| Crystal | Symmetry | System | Method | Remark | Result |
|---|---|---|---|---|---|
| KCu6O8 | I4/mmm | - | DFT-r2SCAN | - | volume 14.9 Å3/atom |
| Sr2GaV2O9 | P21/m | - | r²SCAN+U | - | G 36 GPa; E 92 GPa |
| ScMo2N3 | R32 | - | DFT-r2SCAN | - | total magnetic moment per atom 0.00 μ_B/atom |
| WSi2P4 | P63/mmc | - | DFT-HSE06 | - | calculated E_gap 1.08 eV |
| Yb(OH)Cl | P63mc | - | r²SCAN+rVV10 | - | total magnetic moment per atom 0.00 μ_B/atom |
| Zr2C | P-3m1 | - | r²SCAN+rVV10 | - | volume 17.4 Å3/atom |
| ZrTa2C3 | P63/mmc | - | DFT-r2SCAN | - | total magnetic moment per atom 0.00 μ_B/atom |
| Sr7LaMnNb15O48 | P1 | - | DFT-r2SCAN | - | incompressibility 125 GPa |
| FeCo3Ga4 | P4/mmm | - | DFT-r2SCAN | - | highest magnetic moment on any atom 2.36 μB; saturation magnetisation μ_0M_s 0.00 T; magnitude of the spin polarization at the Fermi level 0.00 %; magnetic energy difference ΔE = E_other − E_FM (lowest-energy other order) -14 meV per magnetic atom |
| Ni3Cd2Al2 | I4/mmm | - | RPA on RPBE's orbitals, for r²SCAN's lowest face | - | surface energy in the random phase approximation 0.96 J/m² |
| KDySe2 | R-3m | - | DFT-HSE06 | 4f levels left out | calculated E_g^dir 3.64 eV; calculated band gap including spin-orbit coupling 2.60 eV |
| ZnNiBr4 | Cmcm | - | r²SCAN+rVV10 | - | incompressibility 36 GPa |
| MgCd3Te4 | P-43m | - | r²SCAN+rVV10 | - | mass density 5.27 g/cm^3; energy above the convex hull of competing phases 2 meV atom⁻¹; atomization energy per atom 2.61 eV per atom |
| ZrWMo | Imma | - | DFT-r2SCAN | - | calculated E_gap 0.00 eV |
| ThHf2O6(311) surface | Pbcn | against: GaN | DFT-r2SCAN | - | semilocal ionization energy 7.12 eV; electron affinity χ from a semilocal functional 1.80 eV |
| Au2NiGe | P21 | no spin | DFT-r2SCAN | - | volume 15.8 Å3/atom |
| cubic antiperovskite Sr3GeO | Pm-3m | - | r²SCAN+rVV10 | - | G 43 GPa; E 102 GPa |
| CaSmHf8C3N7 | P2/m | - | DFT-r2SCAN | - | ΔH_f -1.69 eV per atom |
| NaHf2Al3C3Sb2 | P63/mmc | - | DFT-r2SCAN | - | G 37 GPa; E 98 GPa |
| Ge3Ir2Te3 | R-3 | - | r²SCAN+rVV10 | - | incompressibility 110 GPa |
| Ti17O32 | Imm2 | - | DFT-r2SCAN | the magnetic order is undecided | highest magnetic moment on any atom 0.20 μB; saturation magnetisation μ_0M_s 0.01 T; magnitude of the spin polarization at the Fermi level 1 % |
| Ge2SiO6 | P21/c | - | DFT-r2SCAN | - | volume 8.8 Å3/atom |
| SiN | Pnnm | neutral V_Si center | DFT-r2SCAN | - | M_tot(with vacancy) − M_tot(pristine) 0.00 μB |
| Cu8Ni4Fe3AlS16 | I-42m | - | DFT-r2SCAN | - | incompressibility 86 GPa |
| chalcopyrite In0.5Ga0.5Sb | - | - | the study of doping limits (r²SCAN+rVV10, against HSE06's band edges) | - | p-type Fermi level limit above E_v -0.77 eV; n-type doping limit below the CBM -0.45 eV |
| Ca6MgCu22 | R3m | H_i center | DFT-r2SCAN | - | change in the cell's net magnetic moment due to a single hydrogen interstitial 0.00 μB |
| La7BiAuTa7O32 | P1 | - | r²SCANh | - | total magnetic moment per atom 0.00 μ_B/atom |
| RaPdSi | Pnma | - | DFT-r2SCAN | - | volume 28.6 Å3/atom |
| Bi2Cr5O18 | C2 | scheme: MBD-FI, parts: layers | HSE06+TS (on r²SCAN+rVV10's structures) | - | HSE06+TS exfoliation energy 19.1 meV/Å^2 |
| SiAsS | Pnna | - | HSE06+D3 | - | ΔH_f -0.40 eV per atom |
| MgBe3Te4 | P-4m2 | - | r²SCAN+rVV10 | - | mass density 4.69 g/cm^3; energy above the convex hull of competing phases 39 meV atom⁻¹; atomization energy per atom 3.50 eV per atom |
| (AsH3)(H2S)7(As4S4)4 | P1 | - | r²SCAN+rVV10 | - | mass density 2.82 g/cm^3; energy above the convex hull of competing phases 25 meV atom⁻¹; atomization energy per atom 2.99 eV per atom |